DSH run on AlBr₅Cs₂ in P4/mmm finished: calculated Eg (direct) = 5.737 eV
r²SCAN run on Cd₂HgMgS₄ in Amm2 finished: calculated Eg (direct) = 1.280 eV